ZrPt6Ag (P4/mmm), -2.4% biaxial strain in the (001) plane / EAM (force field) / volume: 16.0 Å³ per atom
AlIrZrMg (F4̄3m) / LDA / hole mass (harmonic mean over directions): 0.613 m_e / shear modulus (Hill average): 69.76 GPa / Young's modulus (Hill average): 182.7 GPa / elastic constant C11: 205.5 GPa / elastic constant C12: 136.6 GPa